Computed values

| Compound | System | Theory | Remark | C_Q (e²qQ/h) of ¹¹⁵In [MHz] |
|---|---|---|---|---|
| a-InGaZnO4 obtained at a quenching rate of 270 K ps⁻¹ | In atom (bonded to 6 O at 2.05 to 2.25 Å), defect-free, quenched sample 8 | HSE06 on r²SCAN geometries | such values missed their lab check, which had only other elements; a learned potential made the glass | 227 |